First-principles data

La2AuCoSb4 in P-4m2, -1.5% biaxial strain in the (001) plane
functional: PET-OMat-S (machine-learned potential)
cell volume per atom: 25 A^3/atom